{"formula": "[Cu(NH3)(H2O)4]²⁺ in aqueous solution", "case": "square pyramidal, doublet", "xc": "ωB97M-V/SMD//B3LYP-D4 with no outer waters", "q_IAO(Cu) [e]": 1.45, "intrinsic atomic orbital charge on the ammonia ligand [e]": 0.19, "mean q_IAO per H₂O ligand [e]": 0.09, "IAO charge on the most positive H [e]": 0.444, "spin population at the Cu center": 0.76}
{"formula": "Cu(C5H7O2)(OH)⁻ (aq)", "case": "T-shaped, singlet, ligand bound by 2 carbonyl O; ligand, in any protonation state: acetylacetonate", "xc": "ωB97M-V/SMD//B3LYP-D4 with no outer waters", "q_IAO(Cu) [e]": 0.69, "intrinsic atomic orbital charge on the acetylacetonate ligand [e]": -0.85, "hydroxo ligand charge q(OH) from IAO population analysis [e]": -0.84, "IAO charge on the most positive H [e]": 0.363}
{"formula": "[Cu(HO2)(OH)(H2O)3] in aqueous solution", "case": "square pyramidal, doublet, ligand bound by 1 O, protonated at O; ligand, in any protonation state: peroxide", "xc": "ωB97M-V/SMD//B3LYP-D4 with no outer waters", "q_IAO(Cu) [e]": 1.37, "IAO fragment charge of the HO2 ligand [e]": -0.73, "hydroxo ligand charge q(OH) from IAO population analysis [e]": -0.78, "mean q_IAO per H₂O ligand [e]": 0.05, "IAO charge on the most positive H [e]": 0.435, "spin population at the Cu center": 0.70}
{"formula": "[CuF2(H2O)4] in aqueous solution", "case": "doublet state, octahedral geometry", "xc": "ωB97M-V/SMD//B3LYP-D4 with no outer waters", "q_IAO(Cu) [e]": 1.49, "⟨q_IAO⟩ of the F ligands [e]": -0.84, "mean q_IAO per H₂O ligand [e]": 0.05, "IAO charge on the most positive H [e]": 0.424, "spin population at the Cu center": 0.81}
{"formula": "[Cu(C3H4N2)(H2O)2]⁺ cation in water", "case": "distorted T-shaped, singlet, ligand bound by 1 ring N, protonated at ring N; ligand, in any protonation state: imidazole", "xc": "ωB97M-V/SMD//B3LYP-D4 with no outer waters", "q_IAO(Cu) [e]": 0.72, "intrinsic atomic orbital charge on the imidazole ligand [e]": 0.15, "mean q_IAO per H₂O ligand [e]": 0.06, "IAO charge on the most positive H [e]": 0.441}
{"formula": "Cu(OH)3(H2O)⁻ (aq)", "case": "square planar, doublet", "xc": "ωB97M-V/SMD//B3LYP-D4 with no outer waters", "q_IAO(Cu) [e]": 1.37, "IAO fragment charge of coordinated H2O [e]": 0.07, "IAO charge per coordinated OH group (avg.) [e]": -0.81, "IAO charge on the most positive H [e]": 0.428, "spin population at the Cu center": 0.69}
{"formula": "[Cu(C3H6NO2)(H2O)4]⁺ cation in water", "case": "octahedral, doublet, ligand bound by 1 amine N and 1 carboxyl O; ligand, in any protonation state: β-alaninate", "xc": "ωB97M-V/SMD//B3LYP-D4 with no outer waters", "q_IAO(Cu) [e]": 1.39, "intrinsic atomic orbital charge on the β-alaninate ligand [e]": -0.65, "mean q_IAO per H₂O ligand [e]": 0.06, "IAO charge on the most positive H [e]": 0.436, "spin population at the Cu center": 0.74}
{"formula": "[Cu(H3SiO4)(H2O)] in aqueous solution", "case": "linear, singlet, ligand bound by 1 O, protonated at O ×3; ligand, in any protonation state: silicate", "xc": "ωB97M-V/SMD//B3LYP-D4 with no outer waters", "q_IAO(Cu) [e]": 0.73, "IAO fragment charge of the H3SiO4 ligand [e]": -0.84, "IAO fragment charge of coordinated H2O [e]": 0.11, "IAO charge on the most positive H [e]": 0.446}
{"formula": "[Cu(NH3)4]⁺ cation in water", "case": "singlet, tetrahedral structure", "xc": "ωB97M-V/SMD//B3LYP-D4 with no outer waters", "q_IAO(Cu) [e]": 0.69, "IAO fragment charge averaged over the NH3 ligands [e]": 0.08, "IAO charge on the most positive H [e]": 0.320}
{"formula": "[Cu(H2O)6]²⁺ in aqueous solution", "case": "doublet state, octahedral geometry", "xc": "ωB97M-V/SMD//B3LYP-D4 with no outer waters", "q_IAO(Cu) [e]": 1.49, "mean q_IAO per H₂O ligand [e]": 0.09, "IAO charge on the most positive H [e]": 0.442, "spin population at the Cu center": 0.81}
{"formula": "aqueous [Cu(C6H4NO2)(H2O)]", "case": "distorted T-shaped, singlet, ligand bound by 1 carboxyl O and 1 ring N; ligand, in any protonation state: picolinate", "xc": "ωB97M-V/SMD//B3LYP-D4 with no outer waters", "remark": "a structure keeps a stray imaginary mode", "q_IAO(Cu) [e]": 0.73, "intrinsic atomic orbital charge on the picolinate ligand [e]": -0.83, "IAO fragment charge of coordinated H2O [e]": 0.10, "IAO charge on the most positive H [e]": 0.442}
{"formula": "aqueous [Cu(CO3)(H2O)4]", "case": "distorted octahedral, doublet, ligand bound by 2 O; ligand, in any protonation state: carbonate", "xc": "ωB97M-V/SMD//B3LYP-D4 with no outer waters", "q_IAO(Cu) [e]": 1.37, "IAO fragment charge of the CO3 ligand [e]": -1.62, "mean q_IAO per H₂O ligand [e]": 0.06, "IAO charge on the most positive H [e]": 0.438, "spin population at the Cu center": 0.71}
{"formula": "[Cu(C2H6O2)(H2O)5]²⁺ in aqueous solution", "case": "octahedral, doublet, ligand bound by 1 alcohol OH, protonated at alcohol O and coordinated alcohol O; ligand, in any protonation state: ethylene glycol", "xc": "ωB97M-V/SMD//B3LYP-D4 with no outer waters", "q_IAO(Cu) [e]": 1.47, "intrinsic atomic orbital charge on the ethylene glycol ligand [e]": 0.18, "mean q_IAO per H₂O ligand [e]": 0.07, "IAO charge on the most positive H [e]": 0.442, "spin population at the Cu center": 0.80}
{"formula": "[Cu(NH2OH)(OH)(H2O)3]⁺ cation in water", "case": "square pyramidal, doublet, ligand bound by 1 amine N, protonated at O on N; ligand, in any protonation state: hydroxylamine", "xc": "ωB97M-V/SMD//B3LYP-D4 with no outer waters", "q_IAO(Cu) [e]": 1.39, "IAO fragment charge of the NH2OH ligand [e]": 0.04, "mean q_IAO per H₂O ligand [e]": 0.08, "hydroxo ligand charge q(OH) from IAO population analysis [e]": -0.66, "IAO charge on the most positive H [e]": 0.441, "spin population at the Cu center": 0.71}
{"formula": "aqueous [Cu(NO3)(OH)]⁻", "case": "linear, singlet, ligand bound by 1 O; ligand, in any protonation state: nitrate", "xc": "ωB97M-V/SMD//B3LYP-D4 with no outer waters", "q_IAO(Cu) [e]": 0.69, "IAO fragment charge of the NO3 ligand [e]": -0.87, "hydroxo ligand charge q(OH) from IAO population analysis [e]": -0.82, "IAO charge on the most positive H [e]": 0.370}
{"formula": "[Cu(C3H2O4)2(H2O)]³⁻ anion in water", "case": "T-shaped, singlet, ligand bound by 2 carboxyl O; ligand, in any protonation state: malonate", "xc": "ωB97M-V/SMD//B3LYP-D4 with no outer waters", "q_IAO(Cu) [e]": 0.71, "mean intrinsic atomic orbital charge per malonate ligand [e]": -1.79, "IAO fragment charge of coordinated H2O [e]": -0.12, "IAO charge on the most positive H [e]": 0.376}
{"formula": "[Cu(NH3)4(H2O)2]²⁺ in aqueous solution", "case": "doublet state, octahedral geometry", "xc": "ωB97M-V/SMD//B3LYP-D4 with no outer waters", "q_IAO(Cu) [e]": 1.34, "IAO fragment charge averaged over the NH3 ligands [e]": 0.15, "mean q_IAO per H₂O ligand [e]": 0.03, "IAO charge on the most positive H [e]": 0.417, "spin population at the Cu center": 0.69}
{"formula": "aqueous [Cu(C10H12N2O8)(H2O)]³⁻", "case": "distorted trigonal bipyramidal, singlet, ligand bound by 2 amine N and 2 carboxyl O; ligand, in any protonation state: ethylenediaminetetraacetate", "xc": "ωB97M-V/SMD//B3LYP-D4 with no outer waters", "q_IAO(Cu) [e]": 0.69, "intrinsic atomic orbital charge on the ethylenediaminetetraacetate ligand [e]": -3.58, "IAO fragment charge of coordinated H2O [e]": -0.11, "IAO charge on the most positive H [e]": 0.376}
{"formula": "aqueous [Cu(C7H5O2)(H2O)5]⁺", "case": "octahedral, doublet, ligand bound by 1 carboxyl O; ligand, in any protonation state: benzoate", "xc": "ωB97M-V/SMD//B3LYP-D4 with no outer waters", "q_IAO(Cu) [e]": 1.44, "intrinsic atomic orbital charge on the benzoate ligand [e]": -0.71, "mean q_IAO per H₂O ligand [e]": 0.05, "IAO charge on the most positive H [e]": 0.440, "spin population at the Cu center": 0.79}
{"formula": "[Cu(CH5N)(H2O)5]²⁺ in aqueous solution", "case": "octahedral, doublet, ligand bound by 1 amine N; ligand, in any protonation state: methylamine", "xc": "ωB97M-V/SMD//B3LYP-D4 with no outer waters", "q_IAO(Cu) [e]": 1.43, "intrinsic atomic orbital charge on the methylamine ligand [e]": 0.20, "mean q_IAO per H₂O ligand [e]": 0.07, "IAO charge on the most positive H [e]": 0.439, "spin population at the Cu center": 0.76}
{"formula": "aqueous [Cu(C6H6NO6)(H2O)]²⁻ ion", "case": "roughly tetrahedral, singlet, ligand bound by 1 amine N and 2 carboxyl O; ligand, in any protonation state: nitrilotriacetate", "xc": "ωB97M-V/SMD//B3LYP-D4 with no outer waters", "q_IAO(Cu) [e]": 0.72, "intrinsic atomic orbital charge on the nitrilotriacetate ligand [e]": -2.70, "IAO fragment charge of coordinated H2O [e]": -0.02, "IAO charge on the most positive H [e]": 0.418}
{"formula": "[Cu(HO2)(H2O)4]⁺ cation in water", "case": "square pyramidal, doublet, ligand bound by 1 O, protonated at O; ligand, in any protonation state: peroxide", "xc": "ωB97M-V/SMD//B3LYP-D4 with no outer waters", "q_IAO(Cu) [e]": 1.39, "IAO fragment charge of the HO2 ligand [e]": -0.67, "mean q_IAO per H₂O ligand [e]": 0.07, "IAO charge on the most positive H [e]": 0.441, "spin population at the Cu center": 0.70}
{"formula": "[Cu(H2O)4]⁺ cation in water", "case": "singlet, tetrahedral structure", "xc": "ωB97M-V/SMD//B3LYP-D4 with no outer waters", "q_IAO(Cu) [e]": 0.76, "mean q_IAO per H₂O ligand [e]": 0.06, "IAO charge on the most positive H [e]": 0.430}
{"formula": "[Cu(NH2OH)(OH)] in aqueous solution", "case": "linear, singlet, ligand bound by 1 amine N, protonated at O on N; ligand, in any protonation state: hydroxylamine", "xc": "ωB97M-V/SMD//B3LYP-D4 with no outer waters", "q_IAO(Cu) [e]": 0.68, "IAO fragment charge of the NH2OH ligand [e]": 0.13, "hydroxo ligand charge q(OH) from IAO population analysis [e]": -0.81, "IAO charge on the most positive H [e]": 0.425}